La2Zn4GaAl3 (space group P-4m2) was studied in r2SCAN, where its electric field gradient V$_{zz}$ at La equals 5.32 ×10²¹ V/m², its electric field gradient asymmetry η at the lanthanum nucleus equals 0.29, its magnitude of C$_{Q}$(La) equals 26.5 MHz, its La NQR frequency ν$_{NQR}$ (highest line) equals 5.63 MHz, its electric field gradient V$_{zz}$ at Ga equals -5.68 ×10²¹ V/m² and its electric field gradient asymmetry η at the gallium nucleus equals 0.00.
tetragonal ScZrAl$_{2}$ (space group P4/mmm, tetragonal) was studied in r2SCAN, where its slope of ln(magnetic moment) vs. ln(volume) equals 1.78 and its inverse volume compressibility equals 93.7 GPa.